Calculated properties

r2SCAN meta-GGA run on In5Rh4Fe [No. 123], fixed FeCo4In5 cell finished: theoretical band gap Eg = 0.00 eV